[r²SCAN+rVV10] EtOH adsorbed on fluorinated monoclinic HfO2(-111), with 18.3 F per nm², coverage 0.76 per nm², intact (remark: the surface is metastable, as it has a lower form; a bond of the surface opens): shortest adsorbate–surface O–Hf distance = 2.23 angstrom, O-H(ads)···F hydrogen bond length (shortest, H···F) = 1.62 angstrom, maximum change in C–O bond length upon adsorption = 0.044 angstrom, maximum change in O–H bond length upon adsorption = 0.021 angstrom, maximum change in C–H bond length upon adsorption = -0.013 angstrom